Simulation summary

r2SCAN gives SnCdPb2Se4 (R-3m) an average volume per atom of 27 Å³ per atom.
HSE06 predicts that Mn3V6Ti2Hf (Immm) (-1.2% biaxial strain in the (001) plane) has a calculated bandgap of 0.0 eV.
LDA predicts that InPd2 (R3m) has an average volume per atom of 16 Å³ per atom.
GW (G0W0 from r²SCAN) predicts that ZnPtVLi (F-43m) (on the lattice of LiNbPtZn) has a calculated smallest valence-to-conduction band gap at the same k-point of 0.835 eV.
HSE06 predicts that Mn2LuSi2 (I4/mmm) has an average DOS within approximately ±0.2 eV of the Fermi level of 0.227 states/eV per atom, a DOS spin polarization near E_F of -25.96 % and a maximum atom-resolved spin moment of 3.915 μ_B.
r2SCAN gives ordered InP0.75As0.25 (Amm2) an average volume per atom of 26 Å³ per atom.
HSE06 predicts that Be3CdTe4 (Pmm2) has a formation enthalpy of -0.5 eV/atom.
LDA predicts that SnZnCd (P63mc) (on the lattice of MgZnSn) has an average DOS within approximately ±0.2 eV of the Fermi level of 0.328 states/eV per atom.
PET-OMat-S (machine-learned potential) predicts that PdCo2Fe (P4mm) has a bulk modulus K of 166 GPa.
HISS gives AlAg2AsS4 (P1) (+2.4% biaxial strain in the (001) plane) (remark: doubtful: the cells may differ in a second way, such as a distortion that only some of them made, so their differences needn't come from the stated change) a calculated bandgap of 3.1 eV.
mBEEF gives IrSnTe4 (C2/m) (+3% uniaxial strain along [001]) a calculated bandgap of 0.0 eV.
HISS gives SnAu2Sb (R3m) a calculated bandgap of 0.0 eV.